DFT results

| crystal | case | theory | remark | result |
|---|---|---|---|---|
| the reaction Ru(dmbd)(CO)3* + O* → Ru(CH3C(CH2)C(CH2)CH2)(CO)3* + OH* on Ru(10-15) | dmbd: 2,3-dimethylbutadiene | harmonic transition-state theory on RPBE//rev-vdW-DF2 | the barrier may be too low, as DFT didn't follow the whole path; a much lower path may exist | log10(k_f/s⁻¹) at 200 °C, per site at unit coverages -14.3; log10(k_f/s⁻¹) at 300 °C, per site at unit coverages -9.5; log10(k_f/s⁻¹) at 400 °C, per site at unit coverages -6.2; base-10 logarithm of the per-site reverse rate constant in s⁻¹ at 300 °C and unit coverages -11.1 |
| HfO2 (Pca2₁) | pinned to the (001) surface mesh of the polar phase at +1% biaxial strain, own lowest-energy film orientation | r2SCAN+rVV10 | not checked against measurements | energy relative to the polar orthorhombic Pca2_1 film -5.0 meV per formula unit |